Calculations on wurtzite aluminum nitride (uniaxial strain ∥ [112̄0]: +1.5%, transverse dimensions constant) with GW (G0W0@PBE) yield a theoretical smallest direct gap of 5.596 eV. Experiment gives unstrained AlN (P63mc) a band gap of 6.0 eV (direct). With PBE, we obtain for monoclinic ordered Mg₀.₃₇₅Zn₀.₆₂₅O (space group Pm) (under uniaxial strain of +1% in the [001] direction) a theoretical smallest direct gap of 1.532 eV. With r2SCAN+D3(BJ), we obtain for monoclinic Zr₂BiKO₆ (space group C2/m) a theoretical smallest direct gap of 3.601 eV. With GW (G0W0@PBE), we obtain for trigonal ordered InSe₀.₇₅S₀.₂₅ (space group P3m1) a theoretical smallest direct gap of 0.917 eV. With HSE06@PBE, we obtain for rhombohedral ordered LiTa₀.₅Nb₀.₅O₃ (space group R3) ((0001) in-plane biaxial strain of -0.75%) a theoretical smallest direct gap of 5.495 eV. Calculations on cubic sodium tetrathiotantalate (space group I4̄3m) with HSE06@PBE yield a theoretical smallest direct gap of 3.279 eV. With PBE0, we obtain for monoclinic TiGa₂O₅ (space group C2/c) (under uniaxial strain of -0.8% in the [010] direction) a theoretical smallest direct gap of 4.987 eV. With GW (G0W0@LDA), we obtain for alpha-CsPbI3 (space group Pm-3m) a theoretical smallest direct gap of 2.002 eV.